Simulation summary

When gaseous NbF2Cl2 (name: dichlorodifluoroniobium) is calculated with ωB97M-V without VV10//ωB97X-D3(BJ) (remark: not checked against measurements), the static electronic polarizability (α_xx + α_yy + α_zz)/3 is 10.1 Å³.
We ran ωB97M-V without VV10//ωB97X-D3(BJ) on gaseous Y(OMe)3 (name: trimethoxoyttrium) (remark: not checked against measurements) and found that its static electronic polarizability (α_xx + α_yy + α_zz)/3 is 13.6 Å³.
We ran ωB97M-V without VV10//ωB97X-D3(BJ) on gaseous Si(nPr) (name: propylsilicon) (remark: not checked against measurements) and found that its static electronic polarizability (α_xx + α_yy + α_zz)/3 is 11.4 Å³.
We ran ωB97M-V without VV10//ωB97X-D3(BJ) on gaseous TiF2(NMe2) (name: (dimethylamido)difluorotitanium) (remark: not checked against measurements) and found that its static electronic polarizability (α_xx + α_yy + α_zz)/3 is 10.4 Å³.
We ran ωB97M-V without VV10//ωB97X-D3(BJ) on gaseous Al(SiMe3)Cl (name: chloro(trimethylsilyl)aluminium) (remark: not checked against measurements) and found that its static electronic polarizability (α_xx + α_yy + α_zz)/3 is 18.4 Å³.
We ran ωB97M-V without VV10//ωB97X-D3(BJ) on gaseous BCl(NH2)2 (name: diaminochloroborane) (remark: not checked against measurements) and found that its static electronic polarizability (α_xx + α_yy + α_zz)/3 is 7.03 Å³.
When gaseous Ge(SiH3) (name: (silyl)germanium) is calculated with ωB97M-V without VV10//ωB97X-D3(BJ) (remark: not checked against measurements), the static electronic polarizability (α_xx + α_yy + α_zz)/3 is 10.7 Å³.
When gaseous IrS2 (name: iridium disulfide) is calculated with ωB97M-V without VV10//ωB97X-D3(BJ) (remark: not checked against measurements; spin-contaminated), the static electronic polarizability (α_xx + α_yy + α_zz)/3 is 13.1 Å³.
When gaseous C2H (name: ethynyl radical) is calculated with ωB97M-V without VV10//ωB97X-D3(BJ) (remark: not checked against measurements), the static electronic polarizability (α_xx + α_yy + α_zz)/3 is 3.66 Å³.
When gaseous Sr(OH) (name: hydroxostrontium) is calculated with ωB97M-V without VV10//ωB97X-D3(BJ) (remark: not checked against measurements), the static electronic polarizability (α_xx + α_yy + α_zz)/3 is 25.4 Å³.
We ran ωB97M-V without VV10//ωB97X-D3(BJ) on gaseous TaH2 (name: tantalum dihydride) (remark: not checked against measurements; a ground state's spin is unsure) and found that its static electronic polarizability (α_xx + α_yy + α_zz)/3 is 9.47 Å³.
We ran ωB97M-V without VV10//ωB97X-D3(BJ) on gaseous Nb(SiH3)Cl4 (name: tetrachloro(silyl)niobium) (remark: not checked against measurements) and found that its static electronic polarizability (α_xx + α_yy + α_zz)/3 is 20.0 Å³.
We ran ωB97M-V without VV10//ωB97X-D3(BJ) on gaseous GeBr3I (name: tribromoiodogermane) (remark: not checked against measurements) and found that its static electronic polarizability (α_xx + α_yy + α_zz)/3 is 19.4 Å³.
We ran ωB97M-V without VV10//ωB97X-D3(BJ) on gaseous SnMe3Et (name: ethyltrimethyltin) (remark: not checked against measurements) and found that its static electronic polarizability (α_xx + α_yy + α_zz)/3 is 15.6 Å³.
When gaseous Si(NEt2)2 (name: bis(diethylamido)silicon) is calculated with ωB97M-V without VV10//ωB97X-D3(BJ) (remark: not checked against measurements), the static electronic polarizability (α_xx + α_yy + α_zz)/3 is 22.4 Å³.
When gaseous TiI3 (name: titanium triiodide) is calculated with ωB97M-V without VV10//ωB97X-D3(BJ) (remark: not checked against measurements), the static electronic polarizability (α_xx + α_yy + α_zz)/3 is 21.6 Å³.
We ran ωB97M-V without VV10//ωB97X-D3(BJ) on gaseous SeCl(NMe2) (name: chloro(dimethylamido)selenium) (remark: not checked against measurements) and found that its static electronic polarizability (α_xx + α_yy + α_zz)/3 is 11.7 Å³.
When gaseous TaCl3(OtBu) (name: (tert-butoxo)trichlorotantalum) is calculated with ωB97M-V without VV10//ωB97X-D3(BJ) (remark: not checked against measurements), the static electronic polarizability (α_xx + α_yy + α_zz)/3 is 20.9 Å³.
When gaseous YCp (name: (cyclopentadienyl)yttrium) is calculated with ωB97M-V without VV10//ωB97X-D3(BJ) (remark: not checked against measurements; a ground state's spin is unsure), the static electronic polarizability (α_xx + α_yy + α_zz)/3 is 26.6 Å³.
When gaseous Si(NMe2)2(OiPr) (name: bis(dimethylamido)(isopropoxo)silicon) is calculated with ωB97M-V without VV10//ωB97X-D3(BJ) (remark: not checked against measurements), the static electronic polarizability (α_xx + α_yy + α_zz)/3 is 21.2 Å³.
We ran ωB97M-V without VV10//ωB97X-D3(BJ) on gaseous SiCpMe3 (name: (cyclopentadienyl)trimethylsilane) (remark: not checked against measurements) and found that its static electronic polarizability (α_xx + α_yy + α_zz)/3 is 17.7 Å³.
We ran ωB97M-V without VV10//ωB97X-D3(BJ) on gaseous ZrCl4(OMe2) (name: tetrachloro(dimethyl ether)zirconium) (remark: not checked against measurements) and found that its static electronic polarizability (α_xx + α_yy + α_zz)/3 is 19.0 Å³.
We ran ωB97M-V without VV10//ωB97X-D3(BJ) on gaseous HfH2Cl (name: chlorodihydridohafnium) (remark: not checked against measurements) and found that its static electronic polarizability (α_xx + α_yy + α_zz)/3 is 9.85 Å³.
When gaseous Sb(SiMe3) (name: (trimethylsilyl)antimony) is calculated with ωB97M-V without VV10//ωB97X-D3(BJ) (remark: not checked against measurements), the static electronic polarizability (α_xx + α_yy + α_zz)/3 is 16.9 Å³.
When gaseous CH2Br (name: bromomethyl radical) is calculated with ωB97M-V without VV10//ωB97X-D3(BJ) (remark: not checked against measurements), the static electronic polarizability (α_xx + α_yy + α_zz)/3 is 5.34 Å³.
We ran ωB97M-V without VV10//ωB97X-D3(BJ) on gaseous HfFCl3 (name: trichlorofluorohafnium) (remark: not checked against measurements) and found that its static electronic polarizability (α_xx + α_yy + α_zz)/3 is 11.7 Å³.
When gaseous GeBrI3 (name: bromotriiodogermane) is calculated with ωB97M-V without VV10//ωB97X-D3(BJ) (remark: not checked against measurements), the static electronic polarizability (α_xx + α_yy + α_zz)/3 is 23.7 Å³.
When gaseous GeCl4(py) (name: tetrachloro(pyridine)germanium) is calculated with ωB97M-V without VV10//ωB97X-D3(BJ) (remark: not checked against measurements), the static electronic polarizability (α_xx + α_yy + α_zz)/3 is 22.4 Å³.
We ran ωB97M-V without VV10//ωB97X-D3(BJ) on gaseous Al(SH)3 (name: tris(sulfanyl)aluminium) (remark: not checked against measurements) and found that its static electronic polarizability (α_xx + α_yy + α_zz)/3 is 13.4 Å³.
We ran ωB97M-V without VV10//ωB97X-D3(BJ) on gaseous RuOI2 (name: diiodooxoruthenium) (remark: not checked against measurements; a ground state's spin is unsure) and found that its static electronic polarizability (α_xx + α_yy + α_zz)/3 is 17.4 Å³.
When gaseous ZrF2Cl2 (name: dichlorodifluorozirconium) is calculated with ωB97M-V without VV10//ωB97X-D3(BJ) (remark: not checked against measurements), the static electronic polarizability (α_xx + α_yy + α_zz)/3 is 9.70 Å³.
We ran ωB97M-V without VV10//ωB97X-D3(BJ) on gaseous SiMeCl3 (name: trichloro(methyl)silane) (remark: not checked against measurements) and found that its static electronic polarizability (α_xx + α_yy + α_zz)/3 is 11.5 Å³.